Computed values

With r2SCAN+rVV10, we obtain for HfZr3S8 (space group #166) an energy above hull (E_hull) of 8 meV per atom, a cohesive energy per atom of 5.89 eV atom⁻¹, a crystal density of 4.21 g/cm^3 and a formation enthalpy with spin-orbit coupling of -1.790 eV atom⁻¹. Calculations on VCrMnGa (space group F-43m) with r²SCAN yield a plasma frequency ω_p of 1.42 eV, a root-mean-square Fermi velocity of 2.69 ×10⁵ m/s, a ρ_0 × λ of 68.8 ×10⁻¹⁶ Ω m² and a current spin polarization of -13 %. With r2SCAN+rVV10, we obtain for Cs3YTh2Te6 (space group #12) a plasma frequency ω_p of 2.30 eV, a root-mean-square Fermi velocity of 3.88 ×10⁵ m/s, a ρ_0 × λ of 36.8 ×10⁻¹⁶ Ω m², a plasma frequency along the direction where it is lowest of 1.22 eV, a maximum plasma frequency of 2.68 eV and a product of bulk resistivity and mean free path (ρ_0λ) along the optimal axis of 27.1 ×10⁻¹⁶ Ω m². Calculations on tetragonal MnCuAs (space group #129) with r²SCAN yield a density of states at the Fermi level of 0.13 per eV per atom. Calculations on C13H20ClGaN2O2 (space group #2) with r2SCAN+rVV10 yield an energy above hull (E_hull) of 148 meV per atom, a cohesive energy per atom of 4.55 eV atom⁻¹ and a crystal density of 1.63 g/cm^3. Calculations on K3CeNp2Te6 (space group #12) with r2SCAN+rVV10 yield a calculated band gap of 0.9 eV. Calculations on CaBi2O4 (space group #74) with r²SCAN yield an electron mass parallel to the b-axis of 0.57 m₀, an electron mass parallel to the c-axis of 0.83 m₀ and a conduction-band effective mass along a of 0.98 m₀. With r2SCAN+rVV10 shifted to the HSE06 gap, we obtain for Sm(HSeO3)(SeO3)·2H2O (space group #19) a refractive index for 589 nm light polarised parallel to the a-axis of 1.75, an index of refraction along b at a wavelength of 589 nm of 1.77 and an index of refraction for c-polarized light (589 nm) of 1.72.